Simulation summary

At the PBEsol level, MgNiSb (Pnma) (wavelength: 633, thickness: 10) shows a least plasma energy over polarisations of 3.71 eV, a reflectance at 633 nm of 38 %, a plasmonic quality −ε1/ε2 at 633 nm of 0.00, a lightness L* of 71, a redness a* of -4 and a yellowness b* of -6. At the r2SCAN+rVV10 level, LiInI (P1̄) (wavelength: 570, thickness: 10) shows a least plasma energy over polarisations of 0.07 eV, a width of the clear window above the lowest plasmon of 0.00 eV, a reflectance at 570 nm of 50 %, a plasmonic quality −ε1/ε2 at 570 nm of 0.13, a lightness L* of 78 and a redness a* of -3. At the r2SCAN+rVV10 level, Sc₂NBr₂ (P3̄m1) shows a least plasma energy over polarisations of 0.70 eV, a share of sunlight that a flat surface absorbs of 69 %, a plasmonic quality −ε1/ε2 at 633 nm of 0.00 and a reflectance at 633 nm of 13 %. At the r²SCAN level, CaMgAu (Pnma) shows a least plasma energy over polarisations of 4.17 eV, a share of sunlight that a flat surface absorbs of 29 %, a plasmonic quality −ε1/ε2 at 350 nm of 1.41, a reflectance at 350 nm of 62 %, a transmittance of daylight through a film 10 nm thick of 29 % and a contrast of the reflectance between polarisations at 350 nm of 12 points. At the PBEsol level, CaHgTl (P-6m2) (wavelength: 633, thickness: 10) shows a least plasma energy over polarisations of 4.48 eV, a ratio of the second-greatest to the greatest of the three principal plasma energies of 0.61, a reflectance at 633 nm of 75 %, a plasmonic quality −ε1/ε2 at 633 nm of 1.07, a lightness L* of 82 and a redness a* of 8. According to r2SCAN+rVV10, NaBe₂As₂ (P3̄m1) has a least plasma energy over polarisations of 0.41 eV, a share of sunlight that a flat surface absorbs of 51 %, a plasmonic quality −ε1/ε2 at 633 nm of 0.26, a reflectance at 633 nm of 68 %, a transmittance of daylight through a film 10 nm thick of 69 % and a contrast of the reflectance between polarisations at 633 nm of 22 points. At the r²SCAN level, β1-Cu₃Al (Fm3̄m) shows a least plasma energy over polarisations of 9.29 eV, a share of sunlight that a flat surface absorbs of 18 %, a plasmonic quality −ε1/ε2 at 633 nm of 10.20, a reflectance at 633 nm of 95 %, a transmittance of daylight through a film 10 nm thick of 76 % and a contrast of the reflectance between polarisations at 633 nm of 0 points. According to r²SCAN, BaCaPt (Pnma) has a least plasma energy over polarisations of 2.16 eV, a share of sunlight that a flat surface absorbs of 44 %, a plasmonic quality −ε1/ε2 at 633 nm of 0.73, a reflectance at 633 nm of 62 % and a transmittance of daylight through a film 10 nm thick of 53 %. According to r²SCAN, CaTaN₂ (P6₃/mmc) has a least plasma energy over polarisations of 4.08 eV, a share of sunlight that a flat surface absorbs of 51 %, a transmittance of daylight through a film 200 nm thick of 1 % and a ratio of the second-greatest to the greatest of the three principal plasma energies of 1. At the r²SCAN level, Li₄AgH₃ (I4mm) shows a least plasma energy over polarisations of 1.85 eV, a share of sunlight that a flat surface absorbs of 55 % and a ratio of the second-greatest to the greatest of the three principal plasma energies of 1. At the PBEsol level, Pd₃CuIn₂ (P3̄m1) (wavelength: 633, thickness: 10) shows a least plasma energy over polarisations of 7.02 eV, a ratio of the second-greatest to the greatest of the three principal plasma energies of 1, a reflectance at 633 nm of 58 %, a plasmonic quality −ε1/ε2 at 633 nm of 0.72, a lightness L* of 77 and a redness a* of 2. According to r²SCAN, Hg3AsF6 (Immm) has a least plasma energy over polarisations of 0.12 eV and a share of sunlight that a flat surface absorbs of 65 %. At the r2SCAN+rVV10 level, LuTe₂ (Immm) shows a least plasma energy over polarisations of 0.94 eV, a share of sunlight that a flat surface absorbs of 59 %, a plasmonic quality −ε1/ε2 at 633 nm of 0.00, a reflectance at 633 nm of 40 %, a transmittance of daylight through a film 10 nm thick of 68 % and a contrast of the reflectance between polarisations at 633 nm of 42 points. According to PBEsol, CsNb₉S₁₈ (P6̄m2) (wavelength: 555, thickness: 200) has a least plasma energy over polarisations of 0.06 eV, a ratio of the second-greatest to the greatest of the three principal plasma energies of 1, a width of the clear window above the lowest plasmon of 0.66 eV, a reflectance at 555 nm of 22 %, a plasmonic quality −ε1/ε2 at 555 nm of 0.00 and a lightness L* of 55.